When BaSrTi2O6 (Fm-3m, #225) is calculated with PBE+U, the atomic volume is 12.8 Å^3/atom.

We ran PBE on ScNbSi2 (Pmc21, #26) and found that its atomic volume is 16.4 Å^3/atom.

We ran PBE on CsK2RbI2Br2 (I-4m2, #119) and found that its atomic volume is 47.9 Å^3/atom.

We ran PBE on Hg2ZnTeS2 (Imm2, #44) and found that its atomic volume is 27.5 Å^3/atom.